* bare monoclinic ZrO2(-111), surface Zr atom (bonded to 6 O, and to Cl of the adsorbate; 0.9 Å below the adsorbate-free surface's top heavy atom) beside the adsorbed product of the step MoO2Cl2 → MoO2Cl* + Cl*, coverage 0.75 per nm²: PBEsol ΔSCF on r2SCAN+rVV10 geometries (remark: its lab check passed, but had no case like this; its calibration, in a metal, may not carry over; the product may have lower forms; less sure for a transition metal in a compound) EB(Zr 3d5/2) (adsorbate-free surface E_vac = 0, calibrated to one experimental line) 186.78 eV